First-principles data

The O atom (of those within 4 Å) whose 1s level changes most at an O vacancy (charge +2) in amorphous gallium zinc oxide with an atomic Ga:Zn ratio of 1:2 was studied in LAK ΔSCF on r²SCAN geometries (remark: not checked against measurements; a learned potential made the glass; most sites include a lasting rearrangement of the glass), where its O 1s binding energy shift scatter (1σ, 31 sites) equals 0.53 eV.
Within r²SCAN ΔSCF, the O atom (of those within 4 Å) whose 1s level changes most at an O vacancy (charge +2) in amorphous InGaZnO4 (cooled at 3 K/ps) (remark: not checked against measurements; a learned potential made the glass; some sites aren't minima in HSE06; some sites include a lasting rearrangement of the glass) is found to have an O 1s binding energy shift scatter (1σ, 38 sites) of 0.38 eV.
The O atom (of those within 4 Å) whose 1s level changes most at interstitial H (charge -1) in amorphous InGaZnO_x (In/Ga/Zn molar ratio 5/1/3) was studied in r²SCAN ΔSCF (remark: not checked against measurements; a learned potential made the glass; some sites include a lasting rearrangement of the glass; most sites probably have a lower form), where its O 1s binding energy shift scatter (1σ, 24 sites) equals 0.37 eV.
Within LAK ΔSCF on r²SCAN geometries, the O atom (of those within 4 Å) whose 1s level changes most at an O vacancy holding one H (charge -1; with two electrons trapped on metals) in amorphous In-Ga oxide (In:Ga = 1:5) (remark: not checked against measurements; a learned potential made the glass; some sites may ionize in a larger cell; some sites aren't minima in HSE06; some sites include a lasting rearrangement of the glass; most sites are probably less stable than at charge +1) is found to have an O 1s binding energy shift scatter (1σ, 29 sites) of 0.52 eV.
The O atom (of those within 4 Å) whose 1s level changes most at interstitial H (charge -1) in amorphous indium zinc oxide with an atomic In:Zn ratio of 2:1 was studied in LAK ΔSCF on r²SCAN geometries (remark: not checked against measurements; a learned potential made the glass; some sites may ionize in a larger cell; some sites aren't minima in HSE06; some sites include a lasting rearrangement of the glass; most sites probably have a lower form), where its O 1s binding energy shift scatter (1σ, 33 sites) equals 0.38 eV.